First-principles data

Formula, Case, Method, Remark, Result
c-silicon, "Al in an interstitial position (Al_i), charge +2, spin 1/2, about Td symmetry, nucleus: Si with 4 Si at 2.35 to 2.36 Å, 8.18 Å from the atom with the most spin, mean of 12 alike", PBEsol on HSE06 geometries, another electronic state than HSE06's; not a gapped ground state in this method; the isotropic part lacks core polarization, ²⁹Si isotropic hyperfine coupling constant 0.08 MHz; ²⁹Si anisotropic HFCC A_aniso (A∥ = A_iso + 2A_aniso) 0.05 MHz
hydrogenated amorphous silicon carbide (SiC:H) with 42% H (modelled as Si40C44H60), "one CO molecule, at one cell's lowest site, centred 2.3 Å from the nearest atom of the undisturbed glass, closest contact C to H 2.46 Å, at rest", r2SCAN+rVV10, "the glass is a bond-switching model; for the intact gas, which may also react with the glass", total Bader charge of the molecule -0.06 e; separation of the bonded atoms in the molecule 1.140 Å; largest single-atom displacement of the glass network 0.29 Å; glass-network distortion energy ΔE_dist 0.05 eV
H-decorated O vacancy near the interface of amorphous Al2O3 on amorphous InGa3Zn2O8, 5.2 Å into the amorphous Al2O3 from interface 1, HSE06, one site in one model; the passivant doesn't stay bonded at the defect, "spin-only total magnetic moment of the supercell, charge state +3 0.00 μ_B; shortest bond distance from the H atom, to a neighbouring O, charge state +3 1.003 Å; intrinsic atomic orbital (IAO) partial charge of H in charge state +3 0.39 e"
the aqueous cleavage of the Ge-Si bond of GeH2(SiH3)-SiH3 (a cluster model of SiGe) by HO2⁻ (keeping its O-O bond), "3 further explicit waters, etchant at 1 mol/L, direct path with no adduct", PBE0-D3(BJ)/SMD//B3LYP-D4, "this method missed its lab check; the change with temperature is unreliable; rough, as its top isn't a saddle; ωB97M-V's barriers for Ge and SiGe are far above those from measured etch rates", log10 of the Eyring rate constant per bond (s⁻¹) at 80 °C and 1 M etchant -7.0
an isolated pair of neutral C and Zn atoms, "lowest electronic state found, positive if the Zn end is positive", scalar-relativistic r2SCAN, -, dipole moment function μ(R) at R = 0.9 Å 0.91 D; dipole moment function μ(R) at R = 1 Å 0.14 D; dipole moment function μ(R) at R = 1.1 Å 0.79 D; dipole moment function μ(R) at R = 1.2 Å 1.34 D; dipole moment function μ(R) at R = 1.3 Å 1.76 D; dipole moment function μ(R) at R = 1.4 Å 2.00 D
"solution-phase Si-Si bond oxidation of SiH2(OH)-SiF3 (Si cluster model, oxidizer: H2O2, solvent: water)", "3 further explicit waters, etchant at 1 mol/L, multistep oxidation", B3LYP-D4/C-PCM, this method missed its lab check, G(top) − G(bottom) at 25 °C for the two points that set the ωB97M-V barrier 30.8 kJ mol⁻¹
bond scission of adsorbed COOH that gives CO* and OH* on the Al-terminated (110) surface of Al3Ti, -, harmonic transition-state theory on rev-vdW-DF2, this method missed its lab check on barriers, "base-10 logarithm of the forward reaction rate constant in s⁻¹ at 200 °C 10.3; base-10 logarithm of the forward reaction rate constant in s⁻¹ at 300 °C 10.7; base-10 logarithm of the forward reaction rate constant in s⁻¹ at 400 °C 11.0; log10 of the site-normalized backward rate constant in s⁻¹ at unit coverages, 300 °C -1.3"
BCl3 adsorbed on Ru(0001) precovered with 1 ML H in fcc hollows, "coverage 0.99 per nm², intact", r2SCAN+rVV10, -, "adsorbate charge state from Bader charge analysis (net charge, electron gain negative) -0.01 e; change in surface work function due to the adsorbate -0.08 eV"
Ga substitutional at the Te site of freestanding single-layer 2H-MoTe2, -, HSE06, "a lower bound, as the guest's own compounds aren't counted; not checked against measurements", "neutral defect formation energy under Mo-rich conditions, with μ_Ga referenced to solid Ga 1.57 eV; neutral defect formation energy under Te-rich conditions, with μ_Ga referenced to solid Ga 2.07 eV"
an O vacancy with added 2 H near the interface of amorphous Al2O3 on amorphous InGaZn4O7, 1.0 Å into the amorphous InGaZn4O7 from interface 1, HSE06, one site in one model; the glass itself may hold the carrier; the passivant doesn't stay bonded at the defect; this method missed its lab check, "ε(+4/+2) − E_VBM, a-InGaZn4O7 2.32 eV"
gaseous Hf(SiMe3)Cl3, -, PBE0-D3(BJ), -, "permanent dipole moment 0.83 D; highest occupied molecular orbital eigenvalue, ε_HOMO -6.86 eV; theoretical E_LUMO − E_HOMO 4.82 eV; zero-point correction 300.5 kJ mol⁻¹; S°_298 510 J/(mol K); harmonic ν̃ of the most intense IR band 860 cm⁻¹"
Si3N4/Al0.25Ga0.75N structure with polar interfaces, N atom (bonded to 1 H at 1.02 Å and 2 Si at 1.77 to 1.80 Å; 1.8 Å into the amorphous Si3N4 from the interface at the N face (000-1) of Al0.25Ga0.75N) in a stack, PBEsol ΔSCF on HSE06 geometries, atoms' shifts narrowly missed their lab check; one small model of the interface; includes this model's interface dipole, ΔBE(N 1s) vs. the Al0.25Ga0.75N interior mean 0.74 eV; initial-state ΔBE(N 1s) vs. mean line in the Al0.25Ga0.75N interior 0.01 eV; total minus initial-state N 1s core-level shift (both relative to the mean line inside the Al0.25Ga0.75N) 0.73 eV